DFT results

diamond cubic silicon, Zn$_\text{Si}$-Va$_\text{Si}$, charge -1, spin 1/2, about Cs symmetry, nucleus: Si with 4 Si at 2.35 to 2.36 Å, 8.74 Å from the atom with the most spin, mean of 2 alike
functional: HSE06
remark: the isotropic part lacks core polarization
Si-29 contact hyperfine constant: -11.6 MHz
anisotropic ²⁹Si hyperfine constant b (A∥ = a + 2b): -2.67 MHz

β-silicon nitride, Mn$_\text{Si}$, charge +1, spin 1, about Cs symmetry, nucleus: Si with 4 N at 1.72 to 1.78 Å, 3.02 Å from the atom with the most spin
functional: DD-PBE0 on HSE06 geometries
remark: the isotropic part lacks core polarization
Si-29 contact hyperfine constant: -8.40 MHz
anisotropic ²⁹Si hyperfine constant b (A∥ = a + 2b): -0.99 MHz

4H-SiC (P63mc), interstitial C, 4H polytype, charge -1, spin 1/2, about Cs symmetry, nucleus: Si with 4 C at 1.78 to 1.90 Å, 1.78 Å from the atom with the most spin, the lower in isotropic coupling's size of 2 such
functional: HSE06
remark: the isotropic part lacks core polarization
Si-29 contact hyperfine constant: 31.2 MHz
anisotropic ²⁹Si hyperfine constant b (A∥ = a + 2b): 0.49 MHz

low quartz (silicon dioxide), P$_\text{O}$, charge 0, spin 1/2, about C1 symmetry, nucleus: Si with 3 O at 1.61 to 1.62 Å and 1 P at 2.17 Å, 2.17 Å from the atom with the most spin, mean of 2 alike
functional: PBEsol on HSE06 geometries
remark: the isotropic part lacks core polarization
Si-29 contact hyperfine constant: 29.5 MHz
anisotropic ²⁹Si hyperfine constant b (A∥ = a + 2b): -1.04 MHz